| Compound | Functional | Remark | Result |
|---|---|---|---|
| a single Al adatom on Pt(111) under 1.5% of biaxial compression | RPBE | not checked against measurements | Ed (hopping, easiest direction) 0.214 eV |
| individual Hf atom on the (111) surface of Au | GGA-PBEsol | the same calculation in r2SCAN+rVV10 missed its lab check on barriers; the adatom is metastable, as it's lower once it enters or rearranges the surface | Ed (hopping, easiest direction) 0.100 eV; adatom–surface atom exchange barrier, Eex 0.344 eV |
| isolated Na adatom on graphene | rev-vdW-DF2 | the same calculation in r2SCAN+rVV10 missed its lab check on barriers | Ed (hopping, easiest direction) 0.076 eV |
| individual Pd atom on the (100) surface of W | RPBE | the same calculation in r2SCAN+rVV10 missed its lab check on barriers | Ed (hopping, easiest direction) 0.602 eV; Ed (hopping, second easiest direction) 0.648 eV |
| a single Nb adatom on Pd(111) | RPBE | the same calculation in r2SCAN+rVV10 missed its lab check on barriers; the program warned about an electronic state; the slab's magnetism may be an artefact | Ed (hopping, easiest direction) 0.067 eV |
| individual Cr atom on the (111) surface of Al | GGA-PBEsol | the same calculation in r2SCAN+rVV10 missed its lab check on barriers | Ed (hopping, easiest direction) 0.021 eV |
| isolated Ni adatom on Cu(100) under 1.5% biaxial compressive strain | GGA-PBEsol | not checked against measurements | Ed (hopping, easiest direction) 0.814 eV; adatom–surface atom exchange barrier, Eex 0.972 eV |
| individual Si atom on the (110) surface of Ag | r2SCAN+rVV10 | this method missed its lab check on barriers | Ed (hopping, easiest direction) 0.297 eV; Ed (hopping, second easiest direction) 1.297 eV; adatom–surface atom exchange barrier, Eex 0.284 eV |